(101) surface of α-cristobalite SiO2 with a single-silanol density of 4.9 nm⁻², C atom (bonded to 3 C and Y; one of 3 alike) of intact adsorbed Y(MeCp)3, coverage 0.61 per nm² by HSE06 ΔSCF on r2SCAN+rVV10 geometries (remark: not checked against measurements) => core-level C 1s binding-energy shift (relative to C bonded to 3 C and Y in gaseous Y(MeCp)3) -0.50 eV
a-In–Ga–Zn–O with cation ratio In:Ga:Zn = 5:1:6, In atom (neighbours O at 2.07, 2.15, 2.17, 2.20, 2.28 and 2.30 Å; nearest metal Zn at 2.90 Å; 3.91 Å from the defect) at interstitial H (charge 0; as H on metal; nearest metals Zn at 1.6 Å, Zn at 1.8 Å, Zn at 2.4 Å, Zn at 3.2 Å and Zn at 3.3 Å) by HSE06 on r2SCAN geometries (remark: a learned potential made the glass; the structure isn't a minimum in HSE06; this form is never the stable one in HSE06) => s-projected atomic spin population (PAW sphere) -0.002 electrons, p component of the local spin magnetization in the PAW sphere -0.001 electrons, d-orbital spin population in the atom's PAW sphere 0.001 electrons
solid-state Co(SiF3)(CO)4, molecular crystal, space group Cmce, 4 formula units per primitive cell by rev-vdW-DF2 => calculated density 2.067 g/cm^3, smallest lattice constant 8.075 Å, median of the three unit-cell edge lengths 11.178 Å, maximum lattice parameter, max(a, b, c) 18.231 Å
InGaZnO4 in the amorphous state, O atom (bonded to 2 In and 1 Ga at 1.84 to 2.20 Å), defect-free, quenched sample 5 by LAK on r2SCAN geometries (remark: such values missed their lab check; a learned potential made the glass) => ¹⁷O C_Q 3.95 MHz
O_i in a-In-Ga-Zn-O (In:Ga:Zn = 4:1:1), at a site where it rests at charge 0 as a peroxide ion, with O bonded to In at 2.32 Å, In at 2.35 Å, Zn at 2.49 Å, and O bonded to In at 2.24 Å, In at 2.27 Å, In at 2.62 Å, Fermi level at the conduction band minimum, against ½O2 by DD-PBE0 (remark: a learned potential made the glass; not checked against measurements, and a related check on crystals missed; a single hole may be bound too weakly; one site in one model; includes a lasting rearrangement of the glass) => ΔEf (charge -1) 0.06 eV
4H-SiC, hydrogen–magnesium defect pair (H_i–Mg_Si), 4H polytype, charge 0, spin 1/2, on the quasi-cubic site of Si, about C1 symmetry, nucleus: C with 3 Si at 1.85 to 1.87 Å and 1 Mg at 2.07 Å, with the most spin by r2SCAN on HSE06 geometries => Voronoi spin population of the atom 0.407 electrons
β-phase Si3N4 (0001) surface with areal densities of 6.0 NH2/nm² and 6.0 NH/nm², band of the symmetric N-H stretch of weakly hydrogen-bonded NH2 bonded to Si (4 modes per cell) at the reacting site after the step N-H* + MoF6 → N-MoF5* + HF, 1.5 nm² cell by DFT-PBEsol (remark: such values missed their lab check in r2SCAN+rVV10; the product may have lower forms) => ω_harm (intensity-weighted mean) 3407 cm-1
Zn at the coincidence interface of Cu(111) with O-terminated α-quartz SiO2(0001), one solute atom per 0.66 nm², matched at 4:1 surface cells, rotated by 0°, SiO2 strained by 2.8% and 2.8% by DFT-PBEsol (remark: not checked against measurements; an idealized interface, with no sites tried inside the SiO2) => min E_seg vs. substitutional solute in bulk Cu (E_seg < 0: segregation favored) -0.21 eV